Relaxed structures from a DFT study of a CuInP2S6-type monolayer of AgSbP2S6

They can include metastable forms, forms that only their symmetry keeps from distorting, and reference structures, such as a clean host or a free molecule. Many lattices were held, and may come from another functional.

A free-standing sheet (1 Ag, 2 P, 6 S and 1 Sb atoms), relaxed in r2SCAN+rVV10:
10
Lattice="5.4645 -3.1549 0 5.4645 3.1549 0 0 0 18" pbc="T T F"
S 5.459 -1.212 7.298
S 1.685 -0.966 7.297
S 3.786 2.18 7.296
P 0 0 7.881
Ag 3.639 -0.001 9.016
Sb 7.286 0 8.998
P 0 0 10.123
S 7.144 -2.18 10.709
S 9.246 0.967 10.71
S 5.469 1.213 10.708

A free-standing sheet (1 Ag, 2 P, 6 S and 1 Sb atoms), relaxed in r2SCAN+rVV10 with the lattice free:
10
Lattice="5.4645 -3.1549 0 5.4645 3.1549 0 0 0 18" pbc="T T F"
S 5.464 -1.213 7.294
S 1.682 -0.97 7.294
S 3.783 2.184 7.294
P 0 0 7.879
Ag 3.643 0 9
Sb 7.286 0 9
P 0 0 10.121
S 3.783 -2.184 10.706
S 1.682 0.97 10.706
S 5.464 1.213 10.706

A free-standing sheet (1 Ag, 2 P, 6 S and 1 Sb atoms), relaxed in r2SCAN:
10
Lattice="5.4972 -3.1738 0 5.4972 3.1738 0 0 0 18" pbc="T T F"
S 5.5 -1.229 7.303
S 9.311 -0.969 7.302
S 7.18 2.2 7.302
P 0 0 7.883
Ag 3.661 -0.001 9.013
Sb 7.33 0 8.999
P 0 0 10.122
S 7.177 -2.194 10.703
S 9.308 0.964 10.705
S 5.507 1.229 10.703

A free-standing sheet (1 Ag, 2 P, 6 S and 1 Sb atoms), relaxed in r2SCAN with the lattice free:
10
Lattice="5.4972 -3.1738 0 5.4972 3.1738 0 0 0 18" pbc="T T F"
S 5.503 -1.23 7.299
S 9.308 -0.967 7.299
S 7.178 2.197 7.299
P 0 0 7.881
Ag 3.665 0 9
Sb 7.33 0 9
P 0 0 10.119
S 7.178 -2.197 10.701
S 9.308 0.967 10.701
S 5.503 1.23 10.701

A free-standing sheet (1 Ag, 2 P, 6 S and 1 Sb atoms), relaxed in PBEsol with the lattice free:
10
Lattice="5.4254 -3.1324 0 5.4254 3.1324 0 0 0 18" pbc="T T F"
S 5.287 -1.18 7.43
S 1.76 -0.856 7.43
S 3.804 2.036 7.43
P 0 0 7.974
Sb 7.234 0 9.009
Ag 3.617 0 9.403
P 0 0 10.211
S 7.065 -2.079 10.812
S 9.119 0.894 10.812
S 5.517 1.185 10.812

A free-standing sheet (1 Ag, 2 P, 6 S and 1 Sb atoms), relaxed in PBEsol:
10
Lattice="5.4254 -3.1324 0 5.4254 3.1324 0 0 0 18" pbc="T T F"
S 5.277 -1.179 7.313
S 1.762 -0.849 7.31
S 3.806 2.029 7.313
P 5.424 3.132 7.853
Sb 7.233 0.001 8.882
Ag 3.622 -0.002 9.31
P 0 0 10.09
S 7.062 -2.072 10.69
S 9.115 0.886 10.693
S 5.527 1.187 10.694

A free-standing sheet (1 Ag, 2 P, 6 S and 1 Sb atoms), relaxed in PBEsol with the lattice free:
10
Lattice="5.4313 -3.1357 0 5.4313 3.1357 0 0 0 18" pbc="T T F"
S 5.408 -1.184 7.305
S 1.702 -0.955 7.305
S 3.753 2.14 7.305
P 0 0 7.881
Ag 3.621 0 9
Sb 7.242 0 9
P 0 0 10.119
S 3.753 -2.14 10.695
S 1.702 0.955 10.695
S 5.408 1.184 10.695

A free-standing sheet (1 Ag, 2 P, 6 S and 1 Sb atoms), relaxed in PBEsol:
10
Lattice="5.4254 -3.1324 0 5.4254 3.1324 0 0 0 18" pbc="T T F"
S 5.402 -1.181 7.304
S 1.701 -0.955 7.302
S 3.748 2.137 7.303
P 0 0 7.881
Ag 3.615 0 9
Sb 7.235 0 9
P 0 0 10.119
S 3.748 -2.137 10.697
S 1.701 0.955 10.698
S 5.402 1.181 10.696

A free-standing sheet (1 Ag, 2 P, 6 S and 1 Sb atoms), relaxed in PBEsol while held at one point of the path of reversal:
10
Lattice="5.4254 -3.1324 0 5.4254 3.1324 0 0 0 18" pbc="T T F"
S 5.401 -1.183 7.303
S 1.699 -0.955 7.305
S 3.745 2.136 7.307
P 5.424 3.131 7.883
Ag 3.629 0 9.002
Sb 7.232 0 9.003
P 5.425 -3.132 10.121
S 3.746 -2.136 10.697
S 1.701 0.955 10.697
S 5.402 1.184 10.703

A free-standing sheet (2 Ag, 4 P, 12 S and 2 Sb atoms), relaxed in PBEsol:
20
Lattice="5.4254 -3.1324 0 10.8508 6.2647 0 0 0 18" pbc="T T F"
S 5.83 -1.348 6.879
S 9.231 5.273 7.042
S 12.604 5.011 7.102
S 3.768 2.16 7.542
S 10.61 2 7.556
P 10.946 6.168 7.576
S 7.227 2.44 7.722
Ag 3.931 -0.265 8.168
P 10.835 0.082 8.192
Sb 12.677 3.047 8.867
Sb 7.151 -0.027 9.133
P 0.079 0.027 9.808
Ag 8.655 3.272 9.832
S 3.925 -1.918 10.278
P 10.719 0.034 10.424
S 1.853 0.792 10.445
S 10.837 4.344 10.458
S 8.889 0.891 10.899
S 5.376 1.233 10.957
S 12.194 1.242 11.121

A free-standing sheet (2 Ag, 4 P, 12 S and 2 Sb atoms), relaxed in PBEsol:
20
Lattice="5.4254 -3.1324 0 10.8508 6.2647 0 0 0 18" pbc="T T F"
S 5.287 -1.18 7.309
S 1.76 -0.856 7.309
S 3.804 2.036 7.309
S 10.712 1.952 7.309
S 7.185 2.276 7.309
S 9.229 5.169 7.309
P 0 0 7.853
P 5.425 3.132 7.853
Sb 7.234 0 8.889
Sb 12.659 3.132 8.889
Ag 3.617 0 9.283
Ag 9.042 3.132 9.283
P 0 0 10.09
P 5.425 3.132 10.09
S 7.065 -2.079 10.691
S 9.119 0.894 10.691
S 12.491 1.053 10.691
S 5.517 1.185 10.691
S 14.544 4.026 10.691
S 10.943 4.318 10.691

A free-standing sheet (1 Ag, 2 P, 6 S and 1 Sb atoms), relaxed in LDA with the lattice free:
10
Lattice="5.3601 -3.0947 0 5.3601 3.0947 0 0 0 18" pbc="T T F"
S 5.119 -1.152 7.443
S 1.803 -0.763 7.443
S 3.798 1.915 7.443
P 0 0 7.952
Sb 7.147 0 8.923
Ag 3.573 0 9.574
P 0 0 10.18
S 6.96 -1.992 10.787
S 8.966 0.834 10.787
S 5.515 1.158 10.787

A free-standing sheet (1 Ag, 2 P, 6 S and 1 Sb atoms), relaxed in LDA:
10
Lattice="5.3601 -3.0947 0 5.3601 3.0947 0 0 0 18" pbc="T T F"
S 5.114 -1.151 7.333
S 1.804 -0.759 7.33
S 3.8 1.911 7.331
P 0 0 7.838
Sb 7.147 0.001 8.806
Ag 3.574 -0.001 9.478
P 0 0 10.066
S 6.958 -1.988 10.673
S 8.964 0.829 10.675
S 5.52 1.158 10.674

A free-standing sheet (1 Ag, 2 P, 6 S and 1 Sb atoms), relaxed in LDA with the lattice free:
10
Lattice="5.3752 -3.1034 0 5.3752 3.1034 0 0 0 18" pbc="T T F"
S 5.333 -1.159 7.315
S 1.705 -0.936 7.315
S 3.712 2.095 7.315
P 0 0 7.884
Ag 3.583 0 9
Sb 7.167 0 9
P 0 0 10.116
S 3.712 -2.095 10.685
S 1.705 0.936 10.685
S 5.333 1.159 10.685

A free-standing sheet (1 Ag, 2 P, 6 S and 1 Sb atoms), relaxed in LDA:
10
Lattice="5.3601 -3.0947 0 5.3601 3.0947 0 0 0 18" pbc="T T F"
S 5.317 -1.152 7.31
S 1.703 -0.934 7.309
S 3.7 2.086 7.309
P 0 0 7.883
Ag 3.572 0 9
Sb 7.147 0 9
P 0 0 10.117
S 3.7 -2.086 10.691
S 1.703 0.934 10.691
S 5.317 1.152 10.69

A free-standing sheet (1 Ag, 2 P, 6 S and 1 Sb atoms), relaxed in LDA while held at one point of the path of reversal:
10
Lattice="5.3601 -3.0947 0 5.3601 3.0947 0 0 0 18" pbc="T T F"
S 5.316 -1.153 7.31
S 1.702 -0.934 7.311
S 3.697 2.086 7.314
P 5.359 3.094 7.885
Ag 3.584 0 9.002
Sb 7.145 0 9.003
P 5.359 -3.094 10.12
S 3.698 -2.086 10.691
S 1.704 0.934 10.691
S 5.318 1.154 10.697

A free-standing sheet (2 Ag, 4 P, 12 S and 2 Sb atoms), relaxed in LDA:
20
Lattice="5.3601 -3.0947 0 10.7202 6.1893 0 0 0 18" pbc="T T F"
S 5.793 -1.352 6.836
S 9.131 5.164 7.041
S 12.49 4.914 7.095
S 10.447 2.003 7.587
S 3.716 2.128 7.556
P 10.838 6.071 7.555
S 7.174 2.454 7.788
Ag 3.917 -0.269 8.091
P 10.695 0.096 8.221
Sb 12.544 2.983 8.867
Sb 7.032 -0.023 9.133
P 0.096 0.026 9.779
Ag 8.529 3.258 9.91
S 3.898 -1.845 10.212
P 10.559 0.042 10.444
S 1.871 0.765 10.413
S 10.705 4.282 10.444
S 8.73 0.894 10.905
S 5.267 1.206 10.958
S 12.013 1.246 11.164

A free-standing sheet (2 Ag, 4 P, 12 S and 2 Sb atoms), relaxed in LDA:
20
Lattice="5.3601 -3.0947 0 10.7202 6.1893 0 0 0 18" pbc="T T F"
S 5.119 -1.152 7.328
S 1.803 -0.763 7.328
S 3.798 1.915 7.328
S 10.479 1.943 7.328
S 7.163 2.332 7.328
S 9.158 5.009 7.328
P 0 0 7.837
P 5.36 3.095 7.837
Sb 7.147 0 8.808
Sb 12.507 3.095 8.808
Ag 3.573 0 9.459
Ag 8.933 3.095 9.459
P 0 0 10.065
P 5.36 3.095 10.065
S 6.96 -1.992 10.672
S 8.966 0.834 10.672
S 12.32 1.102 10.672
S 5.515 1.158 10.672
S 14.326 3.929 10.672
S 10.875 4.253 10.672

A free-standing sheet (2 Ag, 4 P, 12 S and 2 Sb atoms), loosely relaxed in r2SCAN+rVV10:
20
Lattice="10.929 -6.3098 0 5.4645 3.1549 0 0 0 18" pbc="T T F"
S 12.475 -1.035 7.148
S 5.392 -1.214 7.232
S 9.133 -0.953 7.253
S 10.936 -4.375 7.368
S 1.769 -0.899 7.417
S 3.861 2.123 7.379
P 10.86 0.002 7.786
P 0.029 -0.01 7.977
Ag 8.916 -3.271 8.78
Sb 12.726 -3.146 9.039
Sb 7.266 0.013 8.953
Ag 3.801 0.103 9.255
P 10.902 -0.041 10.025
P 10.937 -6.262 10.217
S 7.133 -2.28 10.624
S 10.817 -1.991 10.589
S 9.222 0.94 10.634
S 9.255 -5.297 10.77
S 12.619 -5.234 10.756
S 5.571 1.287 10.857

A free-standing sheet (2 Ag, 4 P, 12 S and 2 Sb atoms), loosely relaxed in r2SCAN+rVV10:
20
Lattice="10.929 -6.3098 0 5.4645 3.1549 0 0 0 18" pbc="T T F"
S 10.834 -4.356 7.246
S 7.015 2.153 7.184
S 14.596 -4.105 7.263
S 7.19 -4.051 7.393
S 5.436 -1.205 7.352
S 9.282 -1.007 7.355
P 16.309 -3.14 7.807
P 5.458 -3.15 7.954
Ag 3.456 -0.081 8.85
Sb 12.705 -3.134 8.959
Sb 7.237 0.018 9.025
Ag 9.202 -3.059 9.212
P 16.34 -3.175 10.047
P 5.44 -3.105 10.194
S 1.632 0.914 10.65
S 5.349 1.184 10.612
S 14.656 -2.202 10.651
S 7.12 -2.086 10.746
S 3.756 -2.143 10.757
S 10.986 -1.873 10.821
